RuAl (ruthenium aluminide) (Pm-3m), point defect Rh_Al, rich limits set by the pure elements or spontaneous vacancies, ignoring other compounds
functional: RPBE on r2SCAN geometries
remark: not checked against measurements
solution energy (Ru-rich, Rh from bulk Rh): 0.84 eV
solution energy (Al-rich, Rh from bulk Rh): 2.11 eV

Mo interstitial in a-GeSe, charge +1, Fermi level at mid-gap, mean over cells' lowest sites
functional: r2SCAN
remark: not checked against measurements; a learned potential made the glass
solution energy (against bulk Mo): 0.42 eV
solution energy (against a free Mo atom): -5.19 eV